Cd3HgSb4As4 (space group R3m), +1.5% biaxial strain in the (0001) plane by DFT (PBEsol) (remark: without LO-TO splitting) -> highest optical phonon frequency at Γ 163 cm^-1
NiSiGe (space group F-43m, no. 216), on the lattice of NiAlGe by DFT (PBEsol) -> average DOS within approximately ±0.2 eV of the Fermi level 0.340 states/eV per atom, average electron speed at the Fermi level 7.473 10⁵ m/s, highest spin moment of any atom 0.000 μB, free-carrier plasma energy averaged over all directions 6.190 eV, bulk resistivity × MFP, directional mean 10.97 10⁻¹⁶ Ω m²
ordered ZnGaSnSb2.5As0.5 (space group C2, no. 5) by DFT-LDA -> volume 28.4 Å³/atom
TiVC (space group R-3m) by DFT (r2SCAN) -> ρ_calc 5.111 g cm⁻³, mean nearest-neighbour (NN) spacing 2.042 Å, unit-cell parameter a 2.997 Å, c-axis lattice parameter 27.78 Å, ⟨d⟩ from the V site to its 3 NNs 2.015 Å
Na2TlInI4 (space group P2/m, no. 10) by DFT (r2SCAN) (remark: without LO-TO splitting) -> highest optical phonon frequency at Γ 133 cm^-1
In2Al5Sb4As3 (space group R3m), at 2 GPa by DFT (PBEsol) -> volume 27.0 Å³/atom
Li2CaMgBr4Cl2 (space group P1, no. 1), +2% uniaxial strain along [010] by DFT (r2SCAN) -> first-shell Ca bond distance (max.) 2.933 Å, average Poisson strain -0.567 %
Co2N (dicobalt nitride) (space group Pnnm, no. 58), +5.4% shear strain between [001] and [100] by r2SCAN+rVV10 -> average DOS within approximately ±0.2 eV of the Fermi level 0.789 states/eV per atom, E_strain 9.610 meV per atom, σ_shear 6.407 GPa
Lu2YAlO6 (space group R-3, no. 148), on the lattice of La2YAlO6 by LC-ωPBE -> calculated energy gap 10.71 eV
ordered RbCl0.25Br0.75 (space group Pm-3m, no. 221), -2.4% uniaxial strain along [110] by DD-RSH-CAM -> calculated minimum vertical band gap 7.859 eV
Ag3BiSe4 (space group C2/m, no. 12) by DFT (PBEsol) (remark: without LO-TO splitting) -> highest optical phonon frequency at Γ 195 cm^-1
AuRh3 (space group P-6m2, no. 187), on the lattice of IrRh3 by DFT (r2SCAN) -> phonon-limited basal-plane resistivity at 300 K 18.01 μΩ·cm, phonon resistivity ρph parallel to c at T = 300 K 19.54 μΩ·cm, total EPC strength λ 0.671, electron mean free path at 300 K 3.197 nm
GaB2N2P (space group I-4m2, no. 119), -1.5% biaxial strain in the (110) plane by DD-r2SCANH -> calculated energy gap 1.89 eV
CuAu-ordered Ga0.5Al0.5N, at 16 GPa by DFT (r2SCAN) (remark: doubtful) -> effective mass of electrons 0.37 m₀
C5P4 (space group R3c, no. 161) by PET-OMAD-S+D3(BJ) (machine-learned potential) (remark: without LO-TO splitting) -> highest optical phonon frequency at Γ 1508 cm^-1
Ga4CN2O (space group I-42m) by hybrid DFT (HSE06) -> calculated minimum vertical band gap 2.854 eV